Computed values

Q: What does scalar-relativistic LDA give for an isolated system of one neutral tin atom and one neutral iodine atom (lowest state found, referenced to the free atoms) (remark: not checked against measurements)?
A: The interatomic potential at 0.35 Å is 9599.5 eV, the interatomic potential at 0.4 Å is 6716.9 eV, the interatomic potential at 0.45 Å is 4864.9 eV, the interatomic potential at 0.5 Å is 3599.8 eV, the interatomic potential at 0.6 Å is 2029.7 eV and the interatomic potential at 0.7 Å is 1192.2 eV.

Task: estimate the scalar-relativistic LDA result for an isolated system of one neutral xenon atom and one neutral lead atom (lowest state found, referenced to the free atoms) (remark: not checked against measurements).
Answer: interatomic potential at 0.9 Å 605.8 eV, interatomic potential at 1 Å 386.4 eV and interatomic potential at 1.1 Å 250.8 eV

Task: estimate the scalar-relativistic LDA result for an isolated system of one neutral strontium atom and one neutral niobium atom (lowest state found, referenced to the free atoms) (remark: not checked against measurements).
Answer: interatomic potential at 0.7 Å 764.3 eV, interatomic potential at 0.8 Å 480.6 eV, interatomic potential at 0.9 Å 307.3 eV, interatomic potential at 1 Å 197.4 eV, interatomic potential at 1.1 Å 128.0 eV and interatomic potential at 1.2 Å 83.30 eV

Task: estimate the scalar-relativistic LDA result for an isolated pair of neutral Ar and Ba atoms (lowest electronic state found, relative to the separate atoms) (remark: not checked against measurements).
Answer: interatomic potential at 1.2 Å 89.08 eV, interatomic potential at 1.3 Å 62.79 eV, interatomic potential at 1.4 Å 44.98 eV, interatomic potential at 1.5 Å 31.96 eV, interatomic potential at 1.6 Å 22.72 eV and interatomic potential at 1.8 Å 11.51 eV

Task: estimate the scalar-relativistic PBE0 result for an isolated system of one neutral palladium atom and one neutral gold atom (lowest state found, referenced to the free atoms) (remark: not checked against measurements).
Answer: interatomic potential at 0.4 Å 8104.6 eV, interatomic potential at 0.45 Å 5631.8 eV, interatomic potential at 0.5 Å 4029.2 eV, interatomic potential at 0.6 Å 2213.8 eV, interatomic potential at 0.7 Å 1272.9 eV and interatomic potential at 0.8 Å 744.5 eV

Q: What does scalar-relativistic Hartree-Fock give for a neutral Y atom interacting with a second neutral Y atom in vacuum (lowest state found, referenced to the free atoms) (remark: not checked against measurements)?
A: The interatomic potential at 1.3 Å is 65.25 eV, the interatomic potential at 1.4 Å is 44.83 eV, the interatomic potential at 1.5 Å is 31.05 eV, the interatomic potential at 1.6 Å is 21.62 eV, the interatomic potential at 1.8 Å is 10.54 eV and the interatomic potential at 2 Å is 5.190 eV.

Task: estimate the scalar-relativistic r2SCAN result for an isolated system of one neutral phosphorus atom and one neutral xenon atom (lowest state found, referenced to the free atoms) (remark: not checked against measurements).
Answer: interatomic potential at 3.25 Å 0.154 eV, interatomic potential at 3.5 Å 0.058 eV and interatomic potential at 3.75 Å 0.015 eV

Task: estimate the scalar-relativistic ωB97M-V result for an isolated system of one neutral barium atom and one neutral bismuth atom (lowest state found, referenced to the free atoms) (remark: not checked against measurements; lacks spin-orbit coupling, which matters here).
Answer: interatomic potential at 2 Å 10.28 eV, interatomic potential at 2.2 Å 4.253 eV, interatomic potential at 2.4 Å 1.168 eV, interatomic potential at 2.6 Å -0.274 eV and interatomic potential at 2.8 Å -0.792 eV